a-InGaZnO4 (cooling rate 3 K/ps), In atom (bonded to 6 O at 2.06 to 2.45 Å), pristine structure from quench run 1 by LAK on r2SCAN geometries (remark: such values missed their lab check, which had only other elements; a learned potential made the glass; the sign means little, as η is near 1) → ¹¹⁵In quadrupolar coupling constant C_Q 153 MHz
a-InGaZnO (In:Ga:Zn = 3:1:1), In atom (bonded to 5 O; 3.88 Å from the defect) at interstitial H (charge +1; as a hydroxyl; nearest metals Ga at 2.6 Å, In at 2.6 Å, In at 2.6 Å, In at 3.0 Å and Zn at 3.2 Å) by LAK on r2SCAN geometries (remark: such values missed their lab check, which had only other elements; a learned potential made the glass) → ¹¹⁵In quadrupolar coupling constant C_Q 146 MHz
a-InGaZnO (In:Ga:Zn = 2:1:1), In atom (with a share of the trapped electrons; neighbours O at 2.07, 2.16 and 2.28 Å; nearest metal In at 3.08 Å; 2.8 Å from the defect) at an O vacancy holding one H (charge -1; as H on metal; the missing O was bonded to 3 In and 1 Zn; nearest metals Zn at 1.8 Å, In at 2.2 Å, In at 2.7 Å, In at 2.8 Å and In at 3.4 Å) by HSE06 on r2SCAN geometries (remark: such values missed their lab check, which had only other elements; a learned potential made the glass; it may ionize in a larger cell; metals trap two of the electrons, and in HSE06 such forms are almost never as stable as charge +1) → ¹¹⁵In quadrupolar coupling constant C_Q 306 MHz, quadrupolar asymmetry parameter η_Q 0.67
amorphous In2O3, In atom (neighbours O at 2.10, 2.18, 2.22 and 2.32 Å; H at 1.78 Å; nearest metal In at 3.27 Å; 1.77 Å from the defect) at an O vacancy holding one H (charge +1; as H on metal; the missing O was bonded to 4 In; nearest metals In at 1.8 Å, In at 2.6 Å, In at 2.6 Å, In at 3.6 Å and In at 3.6 Å) by r²SCAN (remark: such values missed their lab check, which had only other elements; a learned potential made the glass; includes a lasting rearrangement of the glass) → ¹¹⁵In quadrupolar coupling constant C_Q -317 MHz, quadrupolar asymmetry parameter η_Q 0.22